{"formula": "wolframite-type MgMoO₄", "case": "point defect Pb_Mo, 1 out of 4", "xc": "r2SCAN+rVV10", "net spin moment of the cell [μB]": 2, "largest spin moment on one atom [μB]": 0.758}
{"formula": "WIrCo2", "sg": "Cmcm", "case": "(001) surface, 8.3 Å film", "xc": "optB88-vdW", "remark": "doubtful: it includes the strain energy of another functional's geometry", "surface energy [J/m²]": 3.05}
{"formula": "orthorhombic perovskite LuCoO₃ (100)", "case": "5.4 Å thick", "xc": "r2SCAN meta-GGA", "surface energy [J/m²]": 1.85}
{"formula": "yttrium indium aluminum nitride (YInAl₆N₈)", "sg": "Pm, No. 6", "xc": "CAM-B3LYP", "theoretical widest gap near the Fermi level [eV]": 6.437, "theoretical gap between filled and empty levels [eV]": 6.437}
{"formula": "Ru₂Ni₃Al₅ intermetallic", "sg": "Cmmm, No. 65", "case": "(100) surface, 8.1 Å thick", "xc": "HSE06 hybrid DFT", "remark": "doubtful: it includes the strain energy of another functional's geometry", "surface energy [J/m²]": 2.19}
{"formula": "Ti₃Cu₂ intermetallic", "sg": "I4/mmm, No. 139", "xc": "EAM (force field)", "volume [Å³ per atom]": 15.4}
{"formula": "tungsten molybdenum sulfide (WMo₂S₆)", "case": "point defect Cr_W in a sheet, 1 out of 4", "xc": "r2SCAN meta-GGA", "electron affinity [eV]": 4.65}
{"formula": "Pd₃NiCu₂ intermetallic", "sg": "P4/mmm, No. 123", "case": "point defect v_Pd× (next to 8 Cu), supercell of 24 atoms", "xc": "PBEsol+DMFT", "largest lasting moment of a d shell in the paramagnet [μB]": 0.901, "largest instantaneous moment of a d shell [μB]": 1.058}
{"formula": "Mg₃HfZr₁₂ intermetallic", "sg": "P4/mmm, No. 123", "case": "point defect Ca_Mg (site 1 of 2), 1 out of 6", "xc": "r2SCAN+SOC", "remark": "doubtful: it includes the strain energy of another functional's geometry", "substitution energy [eV]": 1.71}
{"formula": "Al8 Co1 Ni1 Pt2 Ru4", "sg": "I4/mmm, No. 139", "xc": "PBEsol+SOC", "magnetic moment [μB per atom]": 0.03}
{"formula": "cesium platinum oxide (Cs₄PtO₄)", "sg": "I4/m, No. 87", "case": "point defect N_O, 1 out of 16", "xc": "HSE06 hybrid DFT", "remark": "doubtful: the cell isn't fully relaxed", "density of states within about 0.4 eV of the Fermi level [states/eV per atom]": 0.222}
{"formula": "lanthanum oxide (LaO₃)", "sg": "Cmcm, No. 63", "xc": "DFT (PBEsol)", "bulk modulus [GPa]": 108}